Computed values

Calculations on CrW8 (space group No. 139) with r²SCAN yield a B_0 of 312 GPa. With r²SCAN, we obtain for In2Ag7Mg2 (space group No. 44) a real part of the dielectric constant at a wavelength of 633 nm of -19 and an optical dielectric constant (imaginary part, 633 nm) of 17. Calculations on PtFeZr4 (space group No. 124) with r²SCAN yield a calculated fundamental gap including spin–orbit effects of 0.00 eV. With r2SCAN+U, we obtain for IrMnZnO6 (space group No. 163) a ratio of bulk modulus to shear modulus of 2.24, a longitudinal acoustic velocity of 5.85 km/s, a shear sound velocity of 3.09 km/s, a v_m of 3.46 km/s, a Debye temperature of 471 K and a minimum lattice contribution to the thermal conductivity of 1.4 W/(m·K).